DFT results

## InGaZnO4 in P2/m, N on O's site next to N on O's site, Ga and Zn ordered in rows, charge +2, spin 1, on the O site with 2 Ga and 2 Zn at a mean 1.99 Å and the O site with 3 In and 1 Zn at a mean 2.12 Å, about C1 symmetry, nucleus: Zn with 3 O at 1.89 to 2.02 Å and 2 N at 2.01 to 2.19 Å, 2.01 Å from the atom with the most spin
HSE06 results
remark: the ground state is unsure; the isotropic part lacks core polarization
⁶⁷Zn A-tensor principal value closest to zero: -7.38 MHz
principal component of A(⁶⁷Zn) with the second-largest absolute value: -15.1 MHz
principal component of A(⁶⁷Zn) with the largest absolute value: -16.3 MHz